Simulation summary

We ran r2SCAN+SOC on the neutral Ir vacancy (VIr) (site 3 of 4) in ZrTa₂Ir₉ (space group P4/mmm) (24-atom cell) and found that its N(E) within ~0.4 eV of EF is 0.569 states/eV per atom.